First-principles data

- Y$_{2}$ZnNi$_{3}$ [No. 166]: HSE06 (remark: without LO-TO splitting) highest zone-center phonon frequency 254 cm-1
- NbWPd$_{2}$ [No. 47]: SevenNet-0 (machine-learned potential) (remark: without LO-TO splitting) highest zone-center phonon frequency 191 cm-1
- MoPt2-type WPt$_{2}$: r²SCAN (remark: without LO-TO splitting) highest zone-center phonon frequency 188 cm-1
- Ca2OTe [I-42d], on the lattice of Cd2OTe: HSE06 (remark: without LO-TO splitting) highest zone-center phonon frequency 508 cm-1
- YNi2Ga [P63/mmc]: SevenNet-0 (machine-learned potential) (remark: without LO-TO splitting) highest zone-center phonon frequency 222 cm-1
- InVO$_{2}$ [No. 166], +1.5% [0001]/[1$\bar{1}$00] shear strain: GGA-PBEsol (remark: without LO-TO splitting) highest zone-center phonon frequency 486 cm-1
- yellow HgI$_{2}$ [No. 36]: rVV10 (remark: without LO-TO splitting) highest zone-center phonon frequency 176 cm-1; vs experimental value: HgI2 (red, P42/nmc): highest zone-centre phonon = 144 cm⁻¹ (single crystal, B1g mode; some weaker modes not observed, Raman)
- BiInSe$_{3}$ [No. 160], at 3 gigapascals: rVV10 (remark: without LO-TO splitting) highest zone-center phonon frequency 184 cm-1
- Mg$_{2}$NiCu [No. 225]: GGA-PBEsol (remark: without LO-TO splitting) highest zone-center phonon frequency 305 cm-1
- RbAgSi$_{2}$ [No. 123]: r2SCAN+D3(BJ) (remark: without LO-TO splitting) highest zone-center phonon frequency 700 cm-1
- TiPd$_{2}$Sb [No. 123]: PET-OMAD-S (machine-learned potential) (remark: without LO-TO splitting) highest zone-center phonon frequency 234 cm-1
- Ca$_{2}$HgNSb [No. 123]: PET-OMAD-S (machine-learned potential) (remark: without LO-TO splitting) highest zone-center phonon frequency 480 cm-1
- rhombohedral CsK2CeCl6 [R3]: MACE-MPA-0 (machine-learned potential) (remark: without LO-TO splitting) highest zone-center phonon frequency 218 cm-1
- BaCaOTe [P63mc]: r²SCAN (remark: without LO-TO splitting) highest zone-center phonon frequency 547 cm-1
- Mn2FeNi [Pmm2], at 2 GPa: LDA (remark: without LO-TO splitting) highest zone-center phonon frequency 349 cm-1
- Ba$_{2}$SrWO$_{6}$ [No. 225]: GGA-PBEsol (remark: without LO-TO splitting) highest zone-center phonon frequency 844 cm-1
- Li$_{2}$AgSn [No. 216]: GGA-PBEsol (remark: without LO-TO splitting) highest zone-center phonon frequency 342 cm-1
- HfNb [Fd-3m]: MACE-MPA-0 (machine-learned potential) (remark: without LO-TO splitting) highest zone-center phonon frequency 132 cm-1
- BaMgAl$_{3}$ [No. 119], uniaxial strain ε = -1% along [100]: r²SCAN (remark: without LO-TO splitting) highest zone-center phonon frequency 310 cm-1
- Mg$_{2}$V$_{2}$O$_{7}$ [No. 2], uniaxial strain ε = -0.8% along [100]: GGA-PBEsol (remark: without LO-TO splitting) highest zone-center phonon frequency 1024 cm-1
- Sc2InAl2N5 [R-3m]: r²SCAN (remark: without LO-TO splitting) highest zone-center phonon frequency 734 cm-1
- CoPt4Ni [P4/mmm], +2.25% uniaxial strain along [100]: EAM (force field) (remark: without LO-TO splitting) highest zone-center phonon frequency 235 cm-1
- Sr$_{2}$Ca$_{2}$Sb$_{2}$S [No. 139], keeping the Sr$_{2}$Ca$_{2}$Bi$_{2}$S lattice: GGA-PBEsol (remark: without LO-TO splitting) highest zone-center phonon frequency 398 cm-1
- CaIn$_{2}$O$_{4}$ [No. 227], keeping the CaY$_{2}$O$_{4}$ lattice: GGA-PBEsol (remark: without LO-TO splitting) highest zone-center phonon frequency 517 cm-1